DFT results

Task: estimate the PBEsol result for a neutral Mg antisite on the Co site (MgCo) in CoMgRhSi (space group F-43m) (32-atom host supercell, chemical potentials taken from the elemental phases).
Answer: formation energy 1.6 eV

Task: estimate the PET-MAD-S 1.6 (machine-learned potential) result for a neutral Ru-on-Al antisite in RuCu3Al8 (space group Pm-3m) (24-atom cell, from the pure elements).
Answer: formation energy 1.4 eV